Calculated properties

Sc(0001)/single-layer PtTe2
functional: r²SCAN+rVV10 with HSE06 band edges
remark: the sheet didn't stay whole; this method failed a lab check: a barrier's change between two contacts, against spectra
electron barrier: 1.02 eV
hole barrier: -0.366 eV